trigonal Co2Ac3NaO9 (P321)
functional: r2SCAN+U
avg. spin mag. moment per Co (own + induced): 1 μB

rhombohedral MgRa2B6O12 (R-3)
functional: r2SCAN meta-GGA
first-neighbor distance r(B–O): 1.32 angstrom
first-neighbor distance r(Mg–O): 2.13 angstrom
first-neighbor distance r(Ra–O): 2.83 angstrom